Within hybrid DFT (HSE06), Re3Ba5O11 (Immm) is found to have a largest atomic moment of 1.33 μB and a magnetisation of 0.00 T.

Within DFT (r2SCAN), LaTh3Fe8Ge8 (P4/mmm) is found to have a largest atomic moment of 2.85 μB, a magnetisation of 0.00 T, a size of the spin polarisation at Fermi level of 0.00 % and a lead of parallel spins over the best other order of -5 meV per magnetic atom.

Within hybrid DFT (HSE06), Fe11O16 (Pm) is found to have a largest atomic moment of 3.95 μB, a magnetisation of 0.94 T and a lead of parallel spins over the best other order of -167 meV per magnetic atom.

Cu4RbCsF12 (Pmn2_1) was studied in r²SCAN+rVV10, where its largest atomic moment equals 1.00 μB, its magnetisation equals 0.00 T and its lead of parallel spins over the best other order equals -40 meV per magnetic atom.

Within r²SCAN+U, FeZn3O4 (P4/mmm) (remark: the magnetic order is undecided) is found to have a largest atomic moment of 3.43 μB and a magnetisation of 0.00 T.

Within r²SCAN+U, Cu2BaO3 (Fddd) is found to have a largest atomic moment of 0.61 μB, a magnetisation of 0.00 T and a lead of parallel spins over the best other order of -34.6 meV per magnetic atom.

Within DFT (r2SCAN), AlCo2Hf2 (P4/mbm) is found to have a largest atomic moment of 1.21 μB, a magnetisation of 0.00 T, a size of the spin polarisation at Fermi level of 0.00 % and a lead of parallel spins over the best other order of -30 meV per magnetic atom.

Within r²SCAN+U+rVV10, MoCuO3 (R-3m) is found to have a largest atomic moment of 0.40 μB, a magnetisation of 0.00 T and a lead of parallel spins over the best other order of -7 meV per magnetic atom.

Within DFT (r2SCAN), Mn6Nb6GeSi5 (P-62m) is found to have a largest atomic moment of 2.91 μB, a magnetisation of 0.23 T, a size of the spin polarisation at Fermi level of 9 % and a lead of parallel spins over the best other order of -65 meV per magnetic atom.

Within DFT (r2SCAN), CoRbO2 (Pna2_1) is found to have a largest atomic moment of 2.52 μB, a magnetisation of 0.00 T and a lead of parallel spins over the best other order of -275.8 meV per magnetic atom.

Within DFT (r2SCAN), V4ScTm3Ge4 (P4mm) (remark: 4f moments left out) is found to have a largest atomic moment of 1.97 μB, a magnetisation of 0.00 T and a size of the spin polarisation at Fermi level of 0.00 %.

Within r²SCAN+U, manganese tellurite (Pnma) is found to have a largest atomic moment of 4.26 μB, a magnetisation of 0.00 T and a lead of parallel spins over the best other order of -18 meV per magnetic atom.

TiCrO4 (Cc) was studied in r²SCAN+U, where its largest atomic moment equals 1.88 μB, its magnetisation equals 0.39 T and its lead of parallel spins over the best other order equals 25 meV per magnetic atom.

Sc3Ge (I-4) was studied in DFT (r2SCAN), where its largest atomic moment equals 0.57 μB, its magnetisation equals 0.35 T, its size of the spin polarisation at Fermi level equals 29 % and its lead of parallel spins over the best other order equals 15 meV per magnetic atom.

Within r²SCAN+U, Ga3TiO6 (P-1) is found to have a largest atomic moment of 0.69 μB, a magnetisation of 0.00 T and a lead of parallel spins over the best other order of -4 meV per magnetic atom.

IrFeY (Cmcm) was studied in DFT (r2SCAN), where its largest atomic moment equals 2.83 μB, its magnetisation equals 0.00 T, its size of the spin polarisation at Fermi level equals 0.00 % and its lead of parallel spins over the best other order equals -14 meV per magnetic atom.